When an O atom (bonded to 3 In and 1 Ga; to 3 In without the defect; 3.59 Å from the defect) at interstitial H (charge -1; as H on metal; nearest metals Zn at 1.6 Å, Zn at 1.7 Å, In at 3.2 Å, In at 3.4 Å and Zn at 3.4 Å) in low-density non-crystalline InGaZnO4 (mass density 5.53 g/cm³) is calculated with LAK on r2SCAN geometries (remark: such values missed their lab check; a learned potential made the glass; usually not the lowest form at this charge), the ¹⁷O quadrupole coupling C_Q (eQV_zz/h) is -3.21 MHz.